- cubic AlRh [Pm-3m], Ti randomly substituted for Al, 12% of Al sites, equivalent to 6.1 per 100 total lattice sites: DFT-PBEsol typical spacing from one titanium atom to the closest other titanium atom 3.45 Å, typical nearest-neighbor distance from Ti to Al 2.98 Å, typical nearest-neighbor distance from Ti to Rh 2.58 Å, typical spacing from one aluminum atom to the closest other aluminum atom 2.97 Å, typical nearest-neighbor distance from Al to Rh 2.58 Å, typical spacing from one rhodium atom to the closest other rhodium atom 2.97 Å
- hexagonal Al3Ir [P63/mmc], free-standing (10-10) slab, 0.46 nm thick,, 4 atomic planes, top and bottom surfaces terminated by aluminum: PBEsol + non-self-consistent spin-orbit coupling on rescaled r2SCAN geometries (remark: partly reconstructed from the ideal cut) N(EF) 0.411 states/(eV atom)
- diffusion of Be along the Σ11 (113)[1-10] symmetric tilt GB in fcc Rh: DFT-PBEsol (remark: the same calculation in r2SCAN missed its lab check) activation energy for diffusion along [1-10] (including any defect formation energy) 2.63 eV, activation energy for diffusion along [33-2] (including any defect formation energy) 3.01 eV, change in diffusion activation energy from bulk to boundary (direction of lowest activation energy) -0.73 eV, difference between grain-boundary and bulk activation energies plus segregation energy (lowest-barrier direction) -0.91 eV
- V_O + 2H defect close to the orthorhombic Hf0.5Zr0.5O2(100)/amorphous SiO2 interface, in orthorhombic Hf0.5Zr0.5O2, 0.3 Å from interface 1: DFT-HSE06 (remark: one site in one model; its depth differs with its charge; not checked against measurements) total energy gain from adding 2 free H atoms, charge state +2 throughout 4.92 eV
- cubic Ir [Fm-3m], Cu_Ir–O_Ir pair (with O off-center), 4.85 Å pair in a 108-site cell, parent sites 4.72 Å apart, no host atom common to both first shells, O–Ir coordination number 3: DFT-r2SCAN relaxation volume difference ΔΩ_rel (pair minus sum of isolated defects) 0.1 Å^3, max. displacement of a matrix atom 0.12 Å, Cu Bader charge 0.39 e, minimum Cu-Ir distance 2.72 Å, off-centre shift of copper relative to its lattice site 0.01 Å, O Bader charge -0.79 e
- the third transition state in the aqueous cleavage of the Si-As bond of SiH2(OH)-AsH2 (a cluster model of arsenic-doped silicon) by acid hydrolysis with H3O⁺, 3 further explicit waters, etchant at 1 mol/L, associative path; at this point: Si-As breaks and H transfer: ωB97M-V/SMD//B3LYP-D4 (remark: the vibrations don't confirm a saddle) Si-As Wiberg bond order (bond to the leaving group) 0.56, net atomic charge of the silicon centre from intrinsic atomic orbitals 1.18 e, IAO charge q(As) of the leaving atom 0.35 e
- am-In2O3, O atom (of a hydroxyl; neighbours In at 2.15 Å (which has 5 O), In at 2.17 Å (5 O); H at 0.974 Å; 0.97 Å from the defect) at interstitial H (charge -1; as a hydroxyl; nearest metals In at 2.6 Å, In at 2.7 Å, In at 2.9 Å, In at 3.2 Å and In at 3.2 Å): HSE06 ΔSCF on r2SCAN geometries (remark: a learned potential made the glass; metals trap two of the electrons, and in HSE06 such forms are almost never as stable as charge +1; includes a lasting rearrangement of the glass; without the cell's charged background, about 0.2 eV higher per unit of positive charge) ΔBE(O 1s) relative to the O mean in the defect-free film 1.08 eV
- isolated Zn adatom at a close-packed step edge of Nb(110): transition-state theory on PBEsol (remark: the same calculation in r2SCAN+rVV10 missed its lab check on barriers; the prefactor is assumed, and may be tenfold off) exchange rate per path for step descent at 25 °C 0.17 s⁻¹, exchange rate per path for step descent at 100 °C 67 s⁻¹, exchange rate per path for step descent at 250 °C 62000 s⁻¹, exchange rate per path for step descent at 400 °C 2.7e+06 s⁻¹
- beta-Ga2O3, F–Li complex (F_O–Li_Ga), charge state -1, O site with 3 Ga neighbours at 1.84–1.94 Å and Ga site with 4 O neighbours at 1.84–1.87 Å: DFT-r2SCAN (remark: such values missed their lab check, which had only other elements) initial-state Ga 2p core-level shift (CLS) in binding energy vs. pristine bulk, mean over 2 atoms 2.7 Å from the defect centre 0.06 eV, initial-state Ga 2p core-level shift (CLS) in binding energy vs. pristine bulk, mean over 2 atoms 3.1 Å from the defect centre -0.70 eV, initial-state Ga 2p core-level shift (CLS) in binding energy vs. pristine bulk, mean over 2 atoms 3.7 Å from the defect centre -0.60 eV, initial-state Ga 2p core-level binding energy shift relative to the pristine crystal for an atom 4.0 Å from the defect center -0.55 eV
- Si/1H-WS2 (one Si atom, free-standing monolayer, one top-side V_S): RPBE-D3(0) on r2SCAN+rVV10 geometries (remark: r2SCAN+rVV10 missed the one such barrier measured; bonds of the sheet break open; the atom probably desorbs more easily than it passes; assumes that the spin changes freely; partly strain, at r2SCAN+rVV10's lattice constant) barrier to pass through the sheet from where it lands, from above 4.35 eV, Eb (from below, from the landing site) 2.26 eV
- clean rutile GeO2(110), ordered monolayer of the alcohol C18H38O (R-OH → RO* + H*, R = octadecyl, H* on a surface anion), 4.2 molecules/nm², 3 per cell: rev-vdW-DF2 (remark: this kind of calculation missed its lab check; sensitive to the slab's thickness; such changes were mostly too negative; protons moved, so the layer isn't quite the equation's product) change in work function after coating, taken as the vacuum-level step with band bending neglected -2.24 eV
- α-Al2O3, La–Zr complex (La_Al–Zr_Al), lowest formation energy configuration for each q: DFT-HSE06 (remark: its two charges lie on unlike sites or axes; not checked against measurements) (0/−) CTL above the VBM 7.02 eV, pressure coefficient of ε(0/-1) − EV 20 meV/GPa, pressure coefficient of EC − ε(0/-1) 31 meV/GPa
- amorphous InGaZnO4, H atom (neighbours Ga at 1.73 Å (which has 4 O), In at 2.05 Å (4 O); nearest O at 2.45 and 2.50 Å) at an O vacancy holding one H (charge 0; as H on metal; the missing O was bonded to 1 In, 1 Ga and 1 Zn; nearest metals Ga at 1.9 Å, Zn at 1.9 Å, In at 2.5 Å, Ga at 2.6 Å and In at 2.9 Å): DFT-r2SCAN (remark: a learned potential made the glass; it may ionize in a larger cell; this form is never the stable one in HSE06) s-orbital spin population in the atom's PAW sphere 0.012 electrons
- Al(CH3CH(CH2)CH3)2(dmap) adsorbed on Al-terminated Ni2Al3(10-11), dmap: 1-dimethylamino-2-propoxide: detailed balance with unit sticking on r2SCAN+rVV10//rev-vdW-DF2 (remark: the same calculation in rev-vdW-DF2 missed its lab check on binding energies) log10(k_des/s⁻¹) at 200 °C -1.9, log10(k_des/s⁻¹) at 300 °C 1.8, log10(k_des/s⁻¹) at 400 °C 4.4
- amorphous In-Ga mixed oxide with a molar In-to-Ga ratio of 1:2, O atom (bonded to 3 In and 1 Ga; 2.78 Å from the defect) at an O vacancy holding one H (charge -1; as H on metal; the missing O was bonded to 1 In and 2 Ga; nearest metals Ga at 1.5 Å, In at 1.6 Å, Ga at 2.3 Å, Ga at 3.3 Å and In at 3.4 Å): DFT-r2SCAN (remark: such values missed their lab check; a learned potential made the glass; metals trap two of the electrons, and in HSE06 such forms are almost never as stable as charge +1) C_Q(¹⁷O) 1.78 MHz, asymmetry parameter η of the electric field gradient tensor 0.47
- aqueous cleavage of the Si-O bond of Si(CH3)2-O in the ring Si(CH3)2O(SiH2O)3 (a cluster model of a low-k organosilicate) by F⁻, 3 additional explicit water molecules, 1 M etchant, associative mechanism: ωB97M-V/SMD//B3LYP-D4 (remark: this method missed its lab check) ΔE‡_elec(gas) contribution to ΔG‡ (25 °C) -75.7 kJ mol⁻¹, solvation part of ΔG_act (continuum model, T = 25 °C) 77.9 kJ mol⁻¹, zero-point energy contribution to the Gibbs free energy of activation at 25 °C 13.4 kJ mol⁻¹, thermal contribution to the activation enthalpy (excluding zero-point energy) at 25 °C -4.3 kJ mol⁻¹, entropic barrier −TΔS‡ at 25 °C 67.1 kJ mol⁻¹
- non-centrosymmetric orthorhombic Pca21 ZrO2 co-substituted with N on 3.12% of the anion positions and H on 3.12% of the anion positions, Zr32O60N2H2 cell relaxed to zero stress, spatially uniform P reversal passing through the tetragonal configuration: r2SCAN+rVV10 (remark: not checked against measurements) transition-state energy for polarization switching, relative to the initial polar state 35.0 meV per formula unit, reaction energy of polarization switching, E_final − E_initial, without dopant rearrangement 0.0 meV per formula unit, ½ΔP on switching, c-axis component 50.5 μC/cm2
- β-Si3N4(0001) with 6.0 × 10¹⁴ NH2/cm² and 6.0 × 10¹⁴ NH/cm², etch step (*N)2(*NH)Si(SH) + HCl(g) → (*N)2(*NH)SiCl + H2S(g) (HCl replacing SH), 1.50 nm² supercell: HSE06-D3(BJ)//r2SCAN+rVV10 with a CCSD(T) cluster correction (remark: r2SCAN+rVV10 missed its lab check on barriers; a higher saddle may lie on the way; a lower path may exist; the saddle may be that of another motion) E(TS) − E(separated reactants) 1.61 eV, reverse activation energy relative to the adsorbed products 2.24 eV
- gaseous SnCl2(OH)2, name: dichlorodihydroxotin: binary-encounter-Bethe (BEB) theory on G0W0 levels//ωB97X-D3(BJ) (remark: not checked against measurements) electron ionization (EI) cross-section peak energy 77 eV
- H-passivated Si(001)-(2×1) with −1.5% biaxial in-plane strain, neutral S atom on Si's site, surface cell area 2.29 nm²: r2SCAN+rVV10 (remark: includes a rearrangement of the surface) average bond length between S in the outermost atomic layer and its host neighbors 2.30 Å, d̄(S–host), third layer, under-row site 2.27 Å
- V_P near the interface of an Al2O3 layer on the In-terminated InP(001) surface, 2.0 Å into the InP from interface 1, its upper cation-terminated (001) face against Al2O3: TASK (remark: one site in one model; a metastable level in HSE06; the same calculation in HSE06 missed its lab check) +3/+2 CTL relative to the InP VBM 0.13 eV
- SiH2I adsorbed on Si-terminated TaSi2(10-12) precovered with 9.2 Cl per nm², 1.53 nm² cell: rev-vdW-DF2 (remark: the surface itself rearranges; the layer rearranges into a higher form than its reference, and a lower one may exist; the layer has a lower arrangement that the search missed; may include a further rebuilding of the surface; the layer is metastable) shortest adsorbate-surface Si-Si bond length 2.39 Å, intra-adsorbate Si–H bond length 1.49 Å, intra-adsorbate Si–I bond length 2.46 Å
- amorphous In-Zn oxide (In:Zn = 1:5), O atom (neighbours Zn at 1.91 Å (which has 2 O), Zn at 2.00 Å (4 O), Zn at 2.09 Å (4 O), In at 2.24 Å (6 O); 2.84 Å from the defect) at an O vacancy (charge 0; the missing O was bonded to 1 In and 3 Zn; nearest metals Zn at 1.3 Å, Zn at 1.5 Å, Zn at 2.1 Å, In at 2.6 Å and In at 3.4 Å), 1 eV broadening, energy scale calibrated to ZnO's measured peak: r2SCAN with a full core hole (remark: such values missed their lab check; a learned potential made the glass; includes a lasting rearrangement of the glass) photon energy at which the O K-edge absorption cross section first reaches 0.25 Mb 531.76 eV, centre of gravity of the oxygen K-edge X-ray absorption spectrum over 528–548 eV 538.53 eV, photon energy of the 1st of 4 absorption maxima at the oxygen K edge 533.9 eV, O K-edge absorption peak energy (2nd of 4 peaks) 536.1 eV, energy position of peak 3 of 4 in the O K-edge absorption spectrum 540.6 eV, O K-edge XAS peak position (4th of 4 peaks) 547.0 eV
- amorphous In-Ga-Zn-O (In:Ga:Zn = 1:4:1), O atom (of a hydroxyl; neighbours Ga at 1.83 Å (which has 4 O), Zn at 2.01 Å (5 O); H at 1.008 Å; 1.01 Å from the defect) at interstitial H (charge +1; as a hydroxyl; nearest metals Ga at 2.3 Å, Ga at 2.4 Å, Zn at 2.5 Å, Zn at 2.6 Å and Ga at 3.1 Å): HSE06 on r2SCAN geometries (remark: such values missed their lab check; a learned potential made the glass) C_Q(¹⁷O) 5.60 MHz, asymmetry parameter η of the electric field gradient tensor 0.44